DFT results

Task: estimate the HSE06 result for Sr2MgSb2 in Cmc21.
Answer: mean electron mass 0.29 electron masses

Task: estimate the rev-vdW-DF2 result for CuAgC8N6 in Cm (remark: doubtful).
Answer: mean electron mass 3.91 electron masses

Q: What does PBEsol give for ordered Be3Cd0.5Hg0.5S4 in F-43m?
A: The mean electron mass is 0.22 electron masses.

Task: estimate the rVV10 result for ScBiSb2Se6 in Cm.
Answer: mean electron mass 0.33 electron masses

Q: What does r2SCAN+D3(BJ) give for a sheet of ZrSe2 in P63mc (2 layers)?
A: The mean electron mass is 0.40 electron masses.

Q: What does HSEsol give for Cd4HgSe2Te3 in R3m?
A: The mean electron mass is 0.07 electron masses.

Q: What does PBEsol give for ScAl4As3Se3 in Pmm2 (remark: doubtful)?
A: The mean electron mass is 0.59 electron masses.

Task: estimate the revTPSS result for Sr2AcYO4I2 in Amm2.
Answer: mean electron mass 0.48 electron masses

Q: What does AK13 give for ordered Cs0.5K0.5CaSb in P4mm (remark: doubtful)?
A: The mean electron mass is 2.37 electron masses.

Q: What does r2SCAN give for KPdH in Cmcm?
A: The mean electron mass is 0.51 electron masses.

Q: What does rVV10 give for NbVO5 in Pmn21?
A: The mean electron mass is 1.55 electron masses.

Task: estimate the PBEsol result for NaRaIrH6 in F-43m.
Answer: mean electron mass 0.68 electron masses

Q: What does r2SCAN give for BeTlBr3 in C2/m?
A: The mean electron mass is 0.52 electron masses.

Task: estimate the r2SCAN+rVV10 result for a sheet of PbGeI4 in C2/m (3 layers).
Answer: mean electron mass 0.25 electron masses

Q: What does HSE06 give for In5GaSb6 in C2?
A: The mean electron mass is 0.02 electron masses.

Q: What does LDA give for MgCd2STe2 in P3m1?
A: The mean electron mass is 0.10 electron masses.